Calculated properties

the reaction Zr(N(CH3)2)(Cp)* → Zr(N(CH3)2)* + (Cp)* on Al-terminated D023-ZrAl3(110) was studied in harmonic transition-state theory on rev-vdW-DF2 (remark: this method missed its lab check on barriers), where its 200 °C forward rate constant, log10(k/s⁻¹) equals -9.1, its 300 °C forward rate constant, log10(k/s⁻¹) equals -4.9, its 400 °C forward rate constant, log10(k/s⁻¹) equals -2.0 and its log10 k$_{b}$ (s⁻¹ per site, unit coverages) at 300 °C equals 7.6. Within LC-ωPBE-D3(BJ)/SMD//B3LYP-D4, the cleavage of the Zr–O bond by aqueous HF$_{2}$⁻ in the Zr(OH)$_{3}$-OZr(OH)$_{3}$ cluster model of ZrO$_{2}$ (1 more explicit water molecule(s), etchant 1 M, mechanism in which the metal first takes up the new group) (remark: this method missed its lab check; in ωB97M-V/SMD it lies below a neighboring minimum, so is no barrier from that side; includes the metal's uptake of water; the metal may hold too few waters; with so few waters the separated reactants lie too high, so the etchant seems too reactive; forms with a further bridge, which can be much lower, were left out) is found to have a free energy of the Zr–O bond-breaking transition state TS4 relative to the isolated reactants at 25 °C of -65.0 kJ mol⁻¹. A Ga atom (neighbours O at 1.84, 1.88, 2.05 and 2.08 Å; H at 1.63 Å; nearest metal Zn at 2.89 Å; 1.63 Å from the defect) at an O vacancy holding two H (charge 0; as two H on metals; the missing O was bonded to 2 Ga and 2 Zn; nearest metals Zn at 1.9 Å, Ga at 2.0 Å, Ga at 2.1 Å, Zn at 2.4 Å and Zn at 3.4 Å) in amorphous phase of In-Ga-Zn-O with 1:3:2 cation stoichiometry was studied in LAK on r2SCAN geometries (remark: such values missed their lab check; a learned potential made the glass), where its quadrupole interaction constant C_Q of the ⁷¹Ga nucleus equals 17.0 MHz and its electric field gradient asymmetry parameter equals 0.10. A C atom (bonded to H, C and N; one of 2 alike) of intact adsorbed pyridine on bare Si(111), with adatoms and rest atoms (2×2) (coverage 0.65 × 10¹⁴ cm⁻²) was studied in PBEsol ΔSCF on r2SCAN+rVV10 geometries (remark: the real surface's full reconstruction is left out; less sure, as electrons probably drifted into a level that the hole pulls down), where its BE(C 1s) relative to E$_{vac}$ of the surface prior to adsorption (single-line experimental calibration) equals 289.67 eV. Within DFT (r2SCAN), a Pt$_{2}$Si(110) slab (I4/mmm) (Si atom 1.24 Å below the topmost atom on the Pt-terminated face of a relaxed 16.7 Å thick (1×1) slab, opposite face Si-terminated, cleaved between planes 1.39 Å apart) is found to have an atomic displacement along the outward surface normal from the bulk-truncated position of 0.13 Å, a lateral atomic relaxation from the bulk-truncated position of 0.00 Å, a q$_{Bader}$ of 1.70 e and a shortest silicon-platinum distance of 2.387 Å. Within DFT (r2SCAN), Pca2₁ Hf$_{0.5}$Zr$_{0.5}$O$_{2}$ with 6.25% Ca on cation sites, compensated by vacancies on 3.12% of O sites (coherent with the (111) plane of the polar phase at -2% biaxial strain, in its own most stable orientation, one SQS supercell (Hf$_{15}$Zr$_{15}$Ca$_{2}$O$_{62}$)) (remark: not checked against measurements) is found to have a pseudocubic short-axis length of 5.025 Å, an intermediate edge length of the pseudocubic cell of 5.094 Å and a length of the longest pseudocubic cell edge of 5.226 Å. Within DLPNO-CCSD(T)/CBS//B3LYP-D4 plus ωB97M-V/SMD solvation, the aqueous cleavage of the Al-O bond of [AlF2(H2O)3-OH2]⁺ by water (aqua ligand exchange, in pure water, 3 extra water molecules treated explicitly) (remark: this method missed its lab check) is found to have a G(reactant complex) − G(separated reactants) at 25 °C of -6.1 kJ mol⁻¹. Within hybrid DFT (HSE06), interstitial platinum in B$_{4}$C (Cm) (using elemental reference phases for the atomic chemical potentials) (remark: a lower state may be missing; a hybrid suits this metal reservoir poorly; not checked against measurements) is found to have a defect formation energy E^f for a mid-gap Fermi level of 6.40 eV, a favored charge state for the Fermi level at the gap center of 0.00 e, a charge-state +2 formation energy (E$_{F}$ at the VB maximum) of 5.10 eV, a charge-state +1 formation energy (E$_{F}$ at the VB maximum) of 5.52 eV, a charge-state 0 formation energy (E$_{F}$ at the VB maximum) of 6.40 eV and a charge-state -2 formation energy (E$_{F}$ at the VB maximum) of 12.57 eV. Within ωB97X-D3(BJ), SiF$_{4}$ + PH$_{3}$ → PH$_{2}$SiF$_{3}$ + HF (gas-phase protonolysis) is found to have a Δ$_{r}$S(298 K, 1 bar) of 17.7 J/(mol K) and a zero-point energy correction to the reaction enthalpy of 0.3 kJ mol⁻¹. an O vacancy holding one H in amorphous In-Hf oxide (In:Hf = 5:1) (Fermi level at the conduction band minimum, against ½O2 and ½H2) was studied in HSE06 (relaxed in HSE06) (remark: a learned potential made the glass; not checked against measurements), where its site-to-site standard deviation of the formation energy in charge state +1 equals 0.37 eV. the surface reaction CH$_{3}$CHNCH$_{3}$_ads → CH$_{3}$CNCH$_{3}$_ads + H_ads on CoSi$_{2}$(110), Co/Si termination was studied in rev-vdW-DF2 (remark: this method missed its lab check), where its E$_{a}$ from the adsorbed reactant equals 0.36 eV and its saddle-point energy with respect to the gaseous reactant equals -1.30 eV. gaseous RhCl(CO) (name: carbonylchlororhodium) was studied in binary-encounter-Bethe (BEB) theory on G0W0 levels//ωB97X-D3(BJ) (remark: not checked against measurements; a ground state's spin is unsure), where its total ionisation cross section σ$_{ion}$ for 10 eV electrons equals 0.0323 Å², its total ionisation cross section σ$_{ion}$ for 12 eV electrons equals 0.727 Å², its total ionisation cross section σ$_{ion}$ for 15 eV electrons equals 2.44 Å², its total ionisation cross section σ$_{ion}$ for 20 eV electrons equals 5.01 Å², its total ionisation cross section σ$_{ion}$ for 30 eV electrons equals 8.70 Å² and its total ionisation cross section σ$_{ion}$ for 50 eV electrons equals 11.7 Å². Within r2SCAN+rVV10, Pca2₁ ZrO$_{2}$ with Y on 6.25% and Nb on 6.25% of the cation sites ((001) epitaxial film, biaxial strain of +2%, alloy modelled by one Zr$_{28}$Y$_{2}$Nb$_{2}$O$_{64}$ SQS, spatially uniform switching by oxygen transit through the metal planes, via Pbcm) is found to have an average relative displacement of anions and cations on polarization reversal of 0.749 Å and an average dynamical charge per anion along the switching path of -2.07 e. neutral In–As bond hydrolysis in In(OH)$_{2}$(H$_{2}$O)–AsH$_{2}$ (InAs cluster model) in water (cluster-continuum, 1 added explicit waters, pure H2O, hydrolysis path) was studied in LC-ωPBE-D3(BJ)/SMD//B3LYP-D4 (remark: this method missed its lab check; a structure keeps a stray imaginary mode; includes the metal's uptake of water; the metal may hold too few waters), where its ΔG$_{PC}$ relative to isolated reactants (T = 25 °C) equals 48.5 kJ mol⁻¹. An O atom (bonded to 3 Ir of the surface) of the adsorbed product of the step RuO4 → RuO3* + O* on clean Ir(111) (coverage 0.98 × 10¹⁴ cm⁻²) was studied in r2SCAN+rVV10 (remark: the product may have lower forms), where its shortest O–Ir_surf bond distance equals 2.03 Å, its longest O–Ir(surf) bond length equals 2.04 Å and its height along the surface normal, measured from the adsorbate-free slab's topmost heavy atom equals 1.3 Å. A Br atom (no bond to the surface; accepting 2 H bonds from N) of reacted HBr (split into Br (with no bond to the surface) and H (on N)) on α-cristobalite SiO2(101) with 4.9 NH2 per nm² (coverage 0.61 per nm²) was studied in r2SCAN ΔSCF on r2SCAN+rVV10 geometries (remark: its lab check passed, but had no case like this; one of several forms of this termination; the surface is metastable, as it has a lower form; other products may be lower), where its BE(Br 3d5/2) relative to E$_{vac}$ of the surface prior to adsorption (single-line experimental calibration) equals 71.44 eV.